{"compound": "TiPd3", "space_group": "Pmmn, #59", "method": "r²SCAN", "remark": "doubtful: two programs disagree under PBEsol", "extinction coefficient at 589 nm": 3.487}